We ran HISS on interstitial H near the interface of SiO2 on 4H-SiC(1-100) (5.6 Å into the 4H-SiC from interface 2, bonded to 1 C at charge +1, bonded to 4 Si at charge -1) (remark: one site in one model; shallow levels aren't counted) and found that its favoured charge state with the Fermi energy at the 4H-SiC VBM is 1 e and its stable charge state for EF at the 4H-SiC conduction band minimum is -1 e.